Computed values

According to one-shot HSE06 on r2SCAN+rVV10 orbitals and geometries, a vacuum-separated Hf0.5Zr0.5O2 (101) slab containing 3 cation planes and constructed from the tetragonal structure (space group P42/nmc) (indices defined for lattice constants 3.6, 3.6, 5.2 Å, hafnium and zirconium occupying alternate planes, nothing adsorbed) (remark: not checked against measurements; it may have no barrier to the lower form; only metastable) has a surface energy per unit area (mean of both faces) of 1.2 J m-2 and a total energy relative to the bulk m-phase (P21/c) of 674.5 meV per cation.